Simulation summary

## 10H-ZnS
PBEsol results
E_f: -0.81 eV/atom
experimental value: ZnS (phase not stated): formation enthalpy -206 kJ/mol (298 K)

## rocksalt AlP
r2SCAN results
E_f: -0.38 eV/atom
experimental value: AlP (F-43m): formation enthalpy -39.8 kcal/mol (298 K)

## ordered Al0.5Ga0.5BAs2 [P-42m]
LDA results
E_f: -0.02 eV/atom

## ZnSnO3 [R32]
LDA results
remark: doubtful: it includes the strain energy of another functional's geometry
E_f: -1.84 eV/atom

## ScTaP2Cl2 [P-6m2]
LDA results
E_f: -0.61 eV/atom

## Ti3VWC5 [R3m]
AM05 results
E_f: -0.64 eV/atom

## Sc5TiN6 [P-3m1]
PBE results
E_f: -1.89 eV/atom

## Ca2RuO4 [Cmce]
SevenNet-0 (machine-learned potential) results
E_f: -2.14 eV/atom